DFT results

Calculations on neutral v_{Sr} in SrNi2Ge [P63/mmc] (32-atom host supercell, chemical potentials taken from the elemental phases) with DFT-HSE06 (remark: doubtful: it includes the strain energy of another functional's geometry) yield a defect formation energy of 2.68 eV.
Calculations on a neutral K vacancy (9-fold site) in K6CdTe4 [P63mc] (44-atom cell, from the pure elements) with SOGGA (remark: doubtful: it includes the strain energy of another functional's geometry) yield a defect formation energy of 2.52 eV.
Calculations on a neutral F interstitial in Sn2GeSiO8 [Imm2] (36-atom cell, from the pure elements) with DFT-HSE06 yield a defect formation energy of 1.80 eV.
With DFT (LDA), we obtain for a neutral Y-on-Ir antisite (next to 3 Y and 6 Zn) in YIrZn [P31m] (27-atom cell, from the pure elements) (remark: doubtful: it includes the strain energy of another functional's geometry) a defect formation energy of 2.37 eV.
With DFT-PBEsol, we obtain for neutral v_{La} in Ba2La4As3N2 [I4/mmm] (33-atom host supercell, chemical potentials taken from the elemental phases) a defect formation energy of 2.41 eV.
With DFT-PBEsol, we obtain for neutral v_{Sb} (site 2 of 3) in Ga8PAs4Sb3 [R3m] (48-atom host supercell, chemical potentials taken from the elemental phases) (remark: doubtful) a defect formation energy of 1.99 eV.
Calculations on neutral Li_{i} in Ga4N3P [Pmn21] (32-atom host supercell, chemical potentials taken from the elemental phases) with DFT-HSE06 (remark: doubtful: it includes the strain energy of another functional's geometry) yield a defect formation energy of 1.85 eV.
With DFT-HSE06, we obtain for neutral Re_{Li} in LiNbO3-type LiReO3 (40-atom host supercell, chemical potentials taken from the elemental phases) (remark: doubtful: it includes the strain energy of another functional's geometry) a defect formation energy of 4.14 eV.
With DFT-PBEsol, we obtain for neutral v_{Al} in FeAlO4 [I41md] (36-atom host supercell, chemical potentials taken from the elemental phases) (remark: not the ground state) a defect formation energy of 11.30 eV.
With PET-OMat-S (machine-learned potential), we obtain for neutral v_{Se} (next to 1 Mo and 2 Ta) in a sheet of TaMoSe4 (36-atom host supercell, chemical potentials taken from the elemental phases) a defect formation energy of 2.66 eV.
Calculations on neutral In_{Sc} in ScIrCoIn [F-43m] (32-atom host supercell, chemical potentials taken from the elemental phases) with DFT-HSE06 (remark: doubtful: it includes the strain energy of another functional's geometry) yield a defect formation energy of 2.25 eV.
Calculations on neutral Sn_{Ge} (site 3 of 3) in SnGe3 [R-3m] (in the germanium-rich limit, using a cell of 32 atoms) with DFT-r2SCAN yield a defect formation energy of 0.24 eV.